Calculated properties

Calculations on Ca2 Co1 Ni1 P4 Pt2 (space group C222, #21) with GGA-PBEsol yield a net magnetic moment of 0.12 μB per atom.
With rVV10, we obtain for Bi1 Sb1 Se3 (space group P2/m, #10) a volume of 29.1 Å³ per atom.
With r²SCAN, we obtain for Ba3 Cl8 Sr1 (space group Pm-3m, #221) a density of 3.411 g/cm³, a mean distance to the nearest neighbour of 3.096 Å, a lattice constant a of 7.252 Å, a mean distance from Sr to its 8 nearest neighbours of 3.074 Å and a mean distance from Ba to its 8 nearest neighbours of 3.163 Å.
With MACE-MPA-0 (machine-learned potential), we obtain for CsBeAs (space group P-6m2) a lowest optical phonon at the zone centre (negative if imaginary) of 74.55 cm⁻¹.
Calculations on Hf2 Se3 Te3 Ti1 (space group P3m1, #156) (under 1 GPa) with r²SCAN yield a density of states within about 0.2 eV of the Fermi level of 0.226 states/eV per atom.
With GGA-PBEsol, we obtain for HfZrB2 (space group Amm2) a Poisson's ratio (Hill average) of 0.193, a longitudinal speed of sound in a polycrystal of 6.394 km/s, a transverse speed of sound in a polycrystal of 3.945 km/s and an elastic Debye temperature of 552.1 K.
With HSE06, we obtain for 27R-SiC a lattice constant a of 3.073 Å, a lattice constant c of 67.88 Å, a density of 3.238 g/cm³, a mean distance to the nearest neighbour of 1.881 Å, a shortest distance from Si to its first shell of neighbours of 1.880 Å and a longest distance from Si to its first shell of neighbours of 1.891 Å. Experimentally, it has a = 3.073, c = 67.86 Å (27R) and a density of 3.21 g/cm³ (27R).
With GGA-PBEsol, we obtain for Mg2 Pb3 Se3 Te3 Zn1 (space group P31m, #157) a mean electron effective mass of 0.16 electron masses.